Computed values

- cubic NbMoFe₄ (F-43m): DFT (r2SCAN) unscreened plasma frequency 3.24 eV, root-mean-square Fermi velocity 2.78 ×10⁵ m/s, resistivity–mean free path product (ρλ) 14.0 ×10⁻¹⁶ Ω m², current spin polarization -34 %